Simulation summary

r²SCAN predicts that Li₂WO₆Te (space group R3) has an electronic contribution to the dielectric constant from r2SCAN of 4.10.
r²SCAN gives Na₂KBP₂ (space group C2/m) an electronic contribution to the dielectric constant from r2SCAN of 4.30.
r²SCAN predicts that Bi2HgSe2Cl4 (space group C2/m) has an electronic contribution to the dielectric constant from r2SCAN of 6.25.
r²SCAN gives Sr3Sc2O5Cl2 (space group I4/mmm) an electronic contribution to the dielectric constant from r2SCAN of 3.66.
r²SCAN predicts that Ag2ZrBr6 (space group C2/m) has an electronic contribution to the dielectric constant from r2SCAN of 4.25.
r²SCAN gives Th₂PON (space group Amm2) an electronic contribution to the dielectric constant from r2SCAN of 8.78.
r²SCAN predicts that PbAs₂O₆ (space group P3̄1m) has an electronic contribution to the dielectric constant from r2SCAN of 4.07.
r²SCAN predicts that Ga₂PbBr₄ (space group Cmmm) has an electronic contribution to the dielectric constant from r2SCAN of 5.38.
r²SCAN predicts that Sn₂BF₆I (space group P1) has an electronic contribution to the dielectric constant from r2SCAN of 3.55.
r²SCAN predicts that CdTiB₂O₆ (space group R3̄) has an electronic contribution to the dielectric constant from r2SCAN of 4.29.
r²SCAN gives GaSiP (space group Imm2) an electronic contribution to the dielectric constant from r2SCAN of 10.73.
r²SCAN gives AuCuNa₄Sb₂ (space group C2/m) an electronic contribution to the dielectric constant from r2SCAN of 11.81.
r²SCAN gives AlZnSbTe (space group Cc) an electronic contribution to the dielectric constant from r2SCAN of 9.32.